First-principles data

compound, space group, theory, remark, result
K8ThMo6O24, P-1, r²SCAN, -, mean Bader basin volume (K) 19.3 Å³; mean Bader basin volume (Th) 17.2 Å³; mean Bader basin volume (Mo) 11.0 Å³; mean Bader basin volume (O) 17.2 Å³
YbNiO3, P21/c, r2SCAN+U, -, elastic constant (C11) 294 GPa; elastic constant (C12) 155 GPa; elastic constant (C13) 126 GPa; elastic constant (C22) 304 GPa; elastic constant (C23) 145 GPa; elastic constant (C33) 308 GPa
Zr2ON2, P1, r²SCAN, -, elastic constant (C45) 6.6 GPa; elastic constant (C46) -0.3 GPa; elastic constant (C56) -0.2 GPa
FePt3Zn, C2/c, r²SCAN, -, site moments (Fe) 3.40 μB
LiScPtAl, F-43m, r²SCAN, -, volume 16 Å³ per atom
Ba6Sb2P, P21/c, HSE, -, calculated band gap 0.0 eV
SmTb(PO4)2, I-4m2, HSE, 4f levels left out, calculated least direct gap 7.87 eV
NiV2S6, C2/m, r2SCAN+rVV10, -, mean interband ε2 from 800 to 2500 nm 9.4
ScGaAl, P63/mmc, r²SCAN, -, permittivity at 633 nm (ε1) -0.78; permittivity at 633 nm (ε2) 20
AgTiWO6, C2/c, HSE, -, sizes of the largest moments within atomic spheres (Ag) 0.54 μB
ScHfIrZn, F-43m, r²SCAN, -, mean Bader basin volume (Sc) 10.3 Å³; mean Bader basin volume (Hf) 14.2 Å³; mean Bader basin volume (Ir) 28.3 Å³; mean Bader basin volume (Zn) 17.1 Å³
Fe2HfF8, I-42m, r2SCAN+U, -, shear modulus 29.2 GPa; Young's modulus 81.1 GPa; Poisson ratio 0.39; density 5.65 g/cm³; hydrostatic bulk modulus 121 GPa; universal anisotropy index 2.5
SrAg2TeO6, P21/c, r²SCAN, -, formation energy -1.2 eV per atom
Sc6PdPt5, Cmmm, r²SCAN, -, formation energy -1.2 eV per atom
WNi5Cu2, I4/mmm, r²SCAN, -, absorption of a small sphere in water (400 to 700 nm) 9.9 μm²/μm³; absorption of a small sphere in water (700 to 1350 nm) 2.6 μm²/μm³
LaPdZn4, Pmma, r²SCAN, -, nearest neighbours (Pd–Zn) 2.45 Å; nearest neighbours (La–Pd) 2.81 Å
Mn3Ni5, Cmmm, r²SCAN, -, formation energy -0.2 eV per atom
beta-gallium(III) selenide, Cc, r²SCAN, -, elastic constant (C11) 68.8 GPa; elastic constant (C12) 19.7 GPa; elastic constant (C13) 15.2 GPa; elastic constant (C22) 59.3 GPa; elastic constant (C23) 13.0 GPa; elastic constant (C33) 91.5 GPa
BaSrCa4, F-43m, r²SCAN, -, calculated band gap 0.0 eV
LiCd2GaS4, I-42m, r²SCAN, -, volume 23 Å³ per atom
lanthanum cobalt manganite, C2/m, r2SCAN+U shifted to the HSE06 gap, -, refractive index at 589 nm (perpendicular to the bc plane) 2.60; refractive index at 589 nm (along b) 2.65; refractive index at 589 nm (along c) 2.69
Ce6NbO12, R-3, r2SCAN+U, -, states at the Fermi level per eV per atom of its element (Ce 5d) 0.014; states at the Fermi level per eV per atom of its element (Ce 4f) 2.91; states at the Fermi level per eV per atom of its element (Nb 4d) 0.041; states at the Fermi level per eV per atom of its element (O 2p) 0.018
Ti4C2BiS, P-6m2, r²SCAN, -, absorption of a small sphere in water (400 to 700 nm) 17 μm²/μm³; absorption of a small sphere in water (700 to 1350 nm) 5.4 μm²/μm³
Tl3TaS4, I-43m, r2SCAN+rVV10 shifted to the HSE06 gap, -, refractive index at long wavelengths 2.60; electronic permittivity 6.75; refractive index at 589 nm 2.81; Abbe number 9.6; onset of direct absorption at 1 per μm 3.43 eV; calculated onset above band gap 0.20 eV